DFT results

[rVV10] Ge₂SSe₃ [No. 8], (001) plane strained biaxially by -2.4% (remark: without LO-TO splitting): top optical phonon = 381 cm⁻¹
[r²SCAN] LiBa₂CuAs₂ [No. 187]: density = 5.263 g/cm³, mean distance to the nearest neighbour = 2.859 Å, lattice constant a = 4.462 Å, lattice constant c = 9.057 Å, mean distance from the As site to its 3 nearest neighbours = 2.576 Å
[r²SCAN] In₂GaPSb₂ [No. 115] (remark: without LO-TO splitting): top optical phonon = 300 cm⁻¹
[PBEsol] Cu₂Ga₂Al [No. 164]: energy of formation = -0.10 eV per atom
[r²SCAN] BaCaAu2 [P4/mmm]: volume = 27.5 Å³ per atom
[MACE-MPA-0 (machine-learned potential)] KLiNb₂O₆ [No. 160]: lowest optical phonon at the zone centre (negative if imaginary) = -33.67 cm⁻¹
[PBEsol] AlB2 [P6/mmm]: lowest optical phonon at the zone centre (negative if imaginary) = 300.9 cm⁻¹
[HSE06] SnVSe₂Te₂ [No. 156]: net moment = 0.18 μB per atom